Computed values

Compound & Symmetry & Theory & Result \\
\hline
monoclinic carborundum & Pm & PBEsol & density of states within about 0.2 eV of the Fermi energy 0.232 states/eV per atom \\
rhombohedral Hf$_3$W$_2$N$_5$ (hafnium tungsten nitride) & R$\bar{3}$m & WC & density of states within about 0.2 eV of the Fermi energy 0.406 states/eV per atom \\
trigonal HfMo$_2$C$_2$Si & P3m1 & PBE & density of states within about 0.2 eV of the Fermi energy 0.779 states/eV per atom \\
Fe3PtNi3 & R3m & LDA & density of states within about 0.2 eV of the Fermi energy 0.996 states/eV per atom; spin polarization ratio near the Fermi energy -63.85 %; largest atomic spin magnetic moment 2.721 μ_B \\